According to MACE-MPA-0+D3(BJ) (machine-learned potential), Te (space group #4) (remark: doubtful) has a ΔE (vs. P41 phase) of 77.85 meV atom⁻¹.